DFT results

MS2 gives As substituting for Ge (next to 4 Si) in Si3Ge2Sn (P3m1) (under +1% of biaxial strain in the (0001) plane (on the ordered crystal's own axes), 1 in 8) a calculated occupied-unoccupied gap of 0.000 eV. r2SCAN+D3(BJ) gives the Bi_{Mg} defect in ordered Mg2Si0.25Ge0.75 (#221) (1 in 16) a calculated occupied-unoccupied gap of 0.000 eV. revTPSS predicts that a neutral Sb vacancy (site 6 of 6) in GaAl5Sb6 (Pm) (24-atom cell) has a calculated occupied-unoccupied gap of 0.000 eV. r2SCAN predicts that the neutral In_{i} defect in Cu2InGaO4 (#164) (32-atom cell) has a calculated occupied-unoccupied gap of 0.000 eV. r2SCAN+rVV10 predicts that Bi substituting for W (next to 6 Te) in WSeTe (P-6m2) (1 in 8) has a calculated occupied-unoccupied gap of 0.000 eV. WC predicts that BiSb3SeTe5 (#8) has a calculated occupied-unoccupied gap of 0.148 eV. PBE+D3(BJ) gives ordered In0.5Ga0.5As (#1) a calculated occupied-unoccupied gap of 0.018 eV. PBE predicts that Al substituting for Si (site 1 of 5) in SnGeSi14 (P-42m) (1 in 28) has a calculated occupied-unoccupied gap of 0.000 eV. PBEsol predicts that the Si_{N} defect (site 3 of 3) in Sc5InN6 (#164) (16.7% Si) has a calculated occupied-unoccupied gap of 0.000 eV. r2SCAN0 gives the neutral Ga_{i} defect in InGa3AlAs5 (#8) (30-atom cell) a calculated occupied-unoccupied gap of 0.000 eV. HSE06 predicts that Se substituting for Te (site 2 of 3) in BiTe (P-3m1) (5.56% Se) has a calculated occupied-unoccupied gap of 0.094 eV. PBE predicts that the C_{N} defect (next to 3 Si) in ordered Ge1.5Si1.5N4 (#174) (6.25% C) (remark: doubtful) has a calculated occupied-unoccupied gap of 0.550 eV. PBEsol gives the Sb_{Se} defect in ordered CdS0.5Se0.5 (#160) (14.3% Sb) (remark: doubtful: the moment doesn't fit the electron count, so bands are partly filled on this k-mesh) a calculated occupied-unoccupied gap of 0.000 eV and a calculated largest energy gap near the Fermi level of 0.264 eV. LDA (VWN) predicts that Cl substituting for S (site 2 of 7) in W4S7Se (P3m1) (14.3% Cl) has a calculated occupied-unoccupied gap of 0.000 eV. PBE predicts that the Ge_{Ga} defect (3-fold site) in iron trigallide (#136) (8.33% Ge) has a calculated occupied-unoccupied gap of 0.000 eV. HSE06@PBE predicts that N substituting for O (site 2 of 3) in theta-Al2O3 (C2/m) (8.33% N) has a calculated occupied-unoccupied gap of 3.450 eV, a cell spin magnetic moment of 1 μ_B and a highest spin moment of any atom of 0.279 μ_B. PBEsol predicts that the neutral Va_{S} defect in HgZnSSe (#156) (36-atom cell) has a calculated occupied-unoccupied gap of 0.132 eV and a calculated largest energy gap near the Fermi level of 0.201 eV. r2SCAN0 gives the Au_{Mg} defect (site 2 of 3) in LiMg6GaO8 (#123) (1 in 12) a calculated occupied-unoccupied gap of 2.351 eV, a cell spin magnetic moment of 1 μ_B and a highest spin moment of any atom of 0.561 μ_B. optB88-vdW predicts that the Si_{Ga} defect (site 1 of 5) in InGa5N6 (#156) (20% Si) has a calculated occupied-unoccupied gap of 0.000 eV. LDA gives the As_{Te} defect (site 2 of 7) in GeBi2Sb2Te7 (#156) (1 in 21) a calculated occupied-unoccupied gap of 0.000 eV. HSE06 predicts that the neutral Cd_{i} defect in hexagonal cadmium sulphide (36-atom cell) (remark: doubtful: the step to a band edge, which was taken from another method's bands, may not hold here) has a calculated occupied-unoccupied gap of 0.421 eV. PBE0@PBE predicts that a neutral As-on-Al antisite (site 3 of 3) in Ga2Al3P4As (Cm) (30-atom cell) has a calculated occupied-unoccupied gap of 1.115 eV. r2SCAN predicts that the neutral Va_{Ge} defect (site 2 of 6) in Ge6Si (#12) (56-atom cell) has a calculated occupied-unoccupied gap of 0.000 eV. r2SCAN gives the In_{Ge} defect in GeSc2Te4 (#119) (1 in 5) a calculated occupied-unoccupied gap of 0.000 eV.